crystal & space group & case & theory & remark & result \\
\hline
L10 AuCu & P4/mmm & - & PBEsol & doubtful & average electron speed at the Fermi level 9.556 10⁵ m/s \\
orthorhombic AgGe (silver germanide) & Cmcm & - & HISS+SOC & doubtful & average electron speed at the Fermi level 9.248 10⁵ m/s \\
tetragonal SrYAg₂ intermetallic & P4/mmm & using the SrCaAg₂ cell parameters & HSE06 & - & average electron speed at the Fermi level 5.308 10⁵ m/s \\
Sc2RuPd & P4/mmm & - & BEEF-vdW & - & average electron speed at the Fermi level 4.783 10⁵ m/s \\
L12 TiPd₃ & - & (111) biaxial strain, ε = +0.75% & AM05 & - & average electron speed at the Fermi level 1.942 10⁵ m/s \\
L12 Ni₃Mn & - & - & PBEsol & doubtful & average electron speed at the Fermi level 2.193 10⁵ m/s \\
tetragonal CuRh₂Pt intermetallic & I4/mmm & - & PBEsol & - & average electron speed at the Fermi level 2.814 10⁵ m/s; Hill-averaged shear modulus G_H 107.0 GPa; isotropic Young's modulus in the Voigt–Reuss–Hill (VRH) scheme 282.6 GPa; stiffness matrix element C11 356.2 GPa; stiffness matrix element C12 210.9 GPa; stiffness matrix element C13 214.1 GPa \\
tetragonal W₃V intermetallic & P4/mmm & - & HSE06 & - & average electron speed at the Fermi level 8.357 10⁵ m/s \\